DFT results

Calculations on Au(In) in Ti₃In (space group Pm3̄m, cubic) (sublattice concentration 1/8) with TM yield a substitutional energy of -0.21 eV.

Calculations on Tl substituting for Al (site 1 of 5) in InGa2Al5As8 (space group Cm) (1 in 10) with DFT (PBEsol) yield a substitutional energy of 1.34 eV.